threefold-coordinated Si with back bonds to one Ge, one O and one Si near the interface of HfO₂/SiO₂ on Si-strained Si₀.₇₅Ge₀.₂₅(001), 0.6 Å into the Si0.75Ge0.25 from interface 1, the upper (001) face of Si0.75Ge0.25 against SiO2, total charge 0, reaction: Si• + HCl → Si-Cl + H by DFT-r2SCAN (remark: one path at one site in one model; the released atom ends up bonded, not free; an end point may not be fully relaxed; the products have a lower arrangement; not checked against measurements) -> formation energy of the final state from the neutral dangling bond and gas-phase HCl -0.14 eV
aminated monoclinic HfO₂(001), with 3.8 bridging NH₂ and 3.8 bridging OH per nm², etch step *Hf + *OH + HI(g) → *Hf-I + H2O(g) (HI turning OH into H2O), 1.06 nm² surface cell by r²SCAN+rVV10 (remark: not checked against measurements; the surface is metastable, as it has a lower form) -> binding energy of the reactant on the surface before reaction (negative if bound) -0.32 eV
InGaZnO₄ in the amorphous phase, Zn atom (bonded to 5 O; 2.52 Å from the defect) at interstitial H (charge +1; as a hydroxyl; nearest metals Ga at 2.4 Å, Zn at 2.4 Å, Zn at 2.5 Å, Zn at 2.8 Å and Ga at 2.9 Å) by HSE06 on r²SCAN geometries (remark: such values missed their lab check; a learned potential made the glass) -> ⁶⁷Zn quadrupole coupling C_Q (eQV_zz/h) -22.4 MHz
CH₃C(C)C(CH₂)CH₃_ads on ruthenium (10-15) by rev-vdW-DF2 -> net QTAIM charge on the adsorbate -0.72 e, work function change upon adsorption at one adsorbate per 1.35 nm² -0.60 eV, highest harmonic vibrational frequency of the adsorbate 3065 1/cm
cubic AlAs (aluminum arsenide) in F-43m, No. 216, under uniaxial tension along [100], all other stress components relaxed by DFT-r2SCAN (remark: not checked against measurements) -> engineering strain at the peak of the tensile stress–strain curve 35 %
(111) face of bare copper, ordered monolayer of the carboxylic acid C7H6O2 (R-COOH → RCOO* + ½ H2, R = phenyl), packing density 4.55 molecules/nm², 2 per supercell by rev-vdW-DF2 (remark: this kind of calculation missed its lab check) -> film thickness from the topmost atom of the uncoated substrate to the topmost atom of the monolayer, ignoring hydrogen 6.9 angstrom
cleavage of adsorbed SiClN(C(CH₃)(NCH₃))(CH₃) into surface-bound N,N'-dimethylacetamidinate and SiCl on the nickel-terminated (100) face of delta-Ni₂Si (axes chosen so that b < a < c), Me-amd: N,N'-dimethylacetamidinate by r²SCAN+rVV10//rev-vdW-DF2 (remark: not checked against measurements) -> reaction energy with each species adsorbed separately 0.44 eV
Co(CH₂CHCH₂)/CoSi(100) adsorption system (Co/Si-terminated, 8.5 SiCl/nm² preadsorbed), surface cell area 1.17 nm² by optB88-vdW//rev-vdW-DF2 (remark: the same calculation in rev-vdW-DF2 missed its lab check on clean surfaces; the search may have missed a lower arrangement of the layer) -> formation energy with Co(s), CH₄(g) and H₂(g) as reference states 2.95 eV, adsorption energy relative to that on the clean surface (positive = destabilized) 0.58 eV
the reaction SiH2Cl* → SiH2* + Cl* on Si-terminated C54-TiSi2(111) by r²SCAN+rVV10//rev-vdW-DF2 (remark: not checked against measurements) -> reaction energy with each species adsorbed separately -0.04 eV
hydrogen-terminated Si₀.₅Ge₀.₅ (100)-(2×1) with singly capped dimer atoms, modified by adding 3.3 × 10¹⁴ cm⁻² of HCl, recoil ejection of GeH2 from the surface, GeH₂ with 2 Ge-Ge bonds to the surface given a translational kick straight out along the normal, its Ge starting 3.37 Å under the highest atom, in a 1.22 nm² cell at 0 K by PBEsol on r²SCAN geometries (remark: not checked against measurements) -> energy cost of removing a neutral GeH₂ group with both fragment and surface held rigid 4.23 eV
Si(100)-(2×1) with one OH and one H coadsorbed on each dimer in a non-alternating arrangement along the row, C atom (bonded to 3 H and C; one of 2 alike) of intact adsorbed AlMe2(OiPr), adsorption density 0.85 nm⁻² by r²SCAN on r²SCAN+rVV10 geometries -> Bader charge on C in the ground state 0.06 e, Bader charge on core-ionised C, counting the hole's positive charge -1.06 e, extra electrons in the adsorbate's Bader volumes with the core hole relative to the ground state (overestimate of charge transfer) 0.07, spread of initial-state C 1s binding-energy shifts over like sites (maximum minus minimum) 0.11 eV
removal of PF₃ from gaseous Ru(CO)(PF₃) to leave Ru(CO) by ωB97M-V//ωB97X-D3(BJ) (remark: not checked against measurements; unsure, as CCSD(T) disagrees; a ground state's spin is unsure) -> 0 K bond dissociation energy 1.50 eV